Simulation summary

When AsTaO₄ (Pnc2, no. 30) is calculated with hybrid DFT (HSE06), the calculated energy gap is 4.1 eV.